* Al₄Ni₂PtTa in #160: HSE06 formation enthalpy -0.60 eV/atom
* GaO₃Sc in #63, constrained to the GaAlO₃ lattice: PBEsol average distance from each atom to its closest neighbor 1.954 Å, avg. NN distance at the Sc site (6 neighbors) 2.097 Å
* Ge₂La₃Sn₄ in #12: OFR2 (remark: doubtful: it includes the strain energy of another functional's geometry) formation enthalpy -0.64 eV/atom
* CoNi₅PdPt in #123: TM density of states within about 0.2 eV of the Fermi energy 1.104 states/eV per atom, spin polarization near the Fermi level -67.05 %, max. atomic spin moment m_s 1.964 Bohr magnetons
* N₅TiZr₄ in #166: r2SCAN density of states within about 0.2 eV of the Fermi energy 0.356 states/eV per atom
* AlNbW₆ in #123, (001) biaxial strain, ε = +0.8%: PBEsol+DMFT calculated band-gap energy 0.00 eV
* Si₂TaTi₃ in #42: LDA (remark: doubtful: the average over energy may be far from the value at the Fermi level itself, and can even change the other way) density of states within about 0.2 eV of the Fermi energy 0.549 states/eV per atom
* Mn₂O₆SnZn in #146, FM spin arrangement: r2SCAN magnetic moment per atom 0.80 μ_B/atom
* Al₅CoNiTa in #25: PBEsol formation enthalpy -0.34 eV/atom
* GaGeSc in #63, constrained to the ScSiGe lattice: PET-OMat-S (machine-learned potential) bulk modulus 90 GPa
* ScTe₄ in #124: WC formation enthalpy -0.59 eV/atom
* Al₄AuGa₂La in #123: r2SCAN atomic volume 19.5 Å^3/atom
* InTe in Pm-3m, at 3 GPa: HSE06 density of states within about 0.2 eV of the Fermi energy 0.416 states/eV per atom, mean magnitude of the group velocity on the Fermi surface 9.927 10⁵ m/s
* FeGeRhTi in #216: r2SCAN c12 173.2 GPa, c44 94.84 GPa, max. atomic spin moment m_s 1.442 Bohr magnetons, Poisson's ratio (Voigt–Reuss–Hill average) 0.359
* NiAg2Mn2O6 in R3: r2SCAN formation enthalpy -1.38 eV/atom
* Al₂Ga₄N₅P in #8: LAK strong-absorption onset (α = 10 μm⁻¹) 4.071 eV, spectral reflectance at 589 nm 17.78 %, 589 nm refractive index 2.458, absorption index k at 589 nm 0.008, 193 nm refractive index 2.919, absorption index k at 193 nm 1.269